Calculations on an ultrathin sheet of C with PBE (remark: doubtful) yield a work function of 4.34 eV.